Task: estimate the r2SCAN result for In<sub>3</sub>Al<sub>2</sub>P<sub>3</sub>As<sub>2</sub> (Imm2, orthorhombic) (-1% biaxial strain in the (001) plane).
Answer: computed smallest direct gap 1.277 eV

Task: estimate the vdW-DF2 result for K<sub>2</sub>V<sub>2</sub>Br<sub>5</sub>Cl (Amm2, orthorhombic) (on the lattice of Rb2V2Br5Cl).
Answer: computed bandgap energy 0.7 eV

Task: estimate the LDA result for MgBePN<sub>3</sub> (Cm, monoclinic).
Answer: harmonic average of the effective mass of holes over crystal directions 1.230 m_0 and ΔE<sub>mix</sub> vs. Cmc21 Mg<sub>2</sub>PN<sub>3</sub> and Cmc21 Be<sub>2</sub>PN<sub>3</sub> 115.8 meV atom⁻¹

Task: estimate the r2SCAN result for K<sub>3</sub>Mg<sub>2</sub>F<sub>7</sub> (I4/mmm, tetragonal).
Answer: min. optical phonon freq. at Γ (imag. as negative) 80.67 cm⁻¹, one-third of the trace of the high-frequency dielectric tensor 1.987, polarization-averaged long-wavelength refractive index 1.409 and optical birefringence (extraordinary minus ordinary) -0.002

Q: What does RPA@PBEsol give for CdPtH<sub>6</sub> (R-3, rhombohedral) (remark: doubtful: it includes the strain energy of another functional's geometry)?
A: The ΔH<sub>f</sub> is 0.2 eV/atom.

Task: estimate the Stillinger-Weber (force field) result for Cd2Hg2Se3S (C2).
Answer: B<sub>0</sub> 55 GPa

Q: What does HSE06 give for Ca<sub>2</sub>IrInN (P4/mmm, tetragonal)?
A: The electronic DOS in a window of about ±0.4 eV centered on the Fermi energy is 0.396 states/eV per atom.

Task: estimate the HSE06 result for Cd<sub>3</sub>Be<sub>2</sub>S<sub>4</sub>Te (R3m, rhombohedral).
Answer: volume 23 A^3/atom